Simulation summary

We ran RPBE//rev-vdW-DF2 on the reaction HCOOH* + F* → HCOO* + HF* on Mo(321) (remark: not checked against measurements) and found that its Δ_rE for separately adsorbed species is 0.61 eV. We ran optB88-vdW//rev-vdW-DF2 on H loss from cyclo[CH2CH2CH2CH2CHCH]* to the surface, giving cyclo[CH2CH2CH2CHCHCH]* + H*, on Ru(10-15) (remark: not checked against measurements) and found that its Δ_rE for separately adsorbed species is -0.63 eV.